Simulation summary

Formula, Case, Functional, Remark, Number of contacts per unit area between film O and electrode Mo atoms [per nm²], min. contact length (film O to electrode Mo) [Å], Mean interfacial bond length between film O and electrode Mo [Å], Number of contacts per unit area between film Hf and electrode Mo atoms [per nm²], min. contact length (film Hf to electrode Mo) [Å], Mean interfacial bond length between film Hf and electrode Mo [Å]
shorted metal-ferroelectric-metal structure of Pca2_1 Hf0.5Zr0.5O2(001) with Mo(110) as top and bottom electrodes, "8 cation planes thick, ordered alloy, bcc Mo strained to fit the film, abrupt single-domain model, polarization counted from cubic fluorite, with 1/2 O removed for each outermost cation at its top interface, polarized away from the top interface, at the interface that the polarization points toward", r2SCAN+rVV10, not checked against measurements; the film reconstructed here, 11.4, 2.11, 2.17, 13.9, 2.78, 3.27